Computed values

crystal, system, theory, remark, ⁶⁷Zn quadrupole coupling C_Q (eQV_zz/h) [MHz], quadrupolar asymmetry
InGaZnO₄ (amorphous), "Zn atom (bonded to 5 O; to 4 O without the defect; 3.18 Å from the defect) at interstitial H (charge +1; as a hydroxyl; nearest metals Zn at 2.2 Å, In at 2.6 Å, Ga at 2.7 Å, In at 2.8 Å and Ga at 2.9 Å)", r2SCAN, such values missed their lab check; a learned potential made the glass, -29.1, 0.08